Zr₄Zn₃AgIn₄ (Imm2, no. 44) | PET-MAD-S 1.6 (machine-learned potential) (remark: doubtful: the cell and its end members may not have kept one structure) | alloy formation enthalpy from the P63/mmc parent compounds ZrAgIn and ZrZnIn 5.783 meV atom⁻¹